Calculated properties

tantalum niobium titanium carbide TaNb2TiC4 (P3m1, no. 156) by WC (remark: doubtful: it includes the strain energy of another functional's geometry) → formation energy from the elements -0.21 eV atom⁻¹
Mg3 S3 Se1 Zn1 (P3m1, no. 156) by DFT-r2SCAN → formation energy from the elements -1.43 eV atom⁻¹
V3Al (P4/mmm) by DFT (LDA) → formation energy from the elements -0.16 eV atom⁻¹
scandium hafnium antimonide ScHfSb (P4/nmm, no. 129) by r2SCAN+rVV10 → formation energy from the elements -0.77 eV atom⁻¹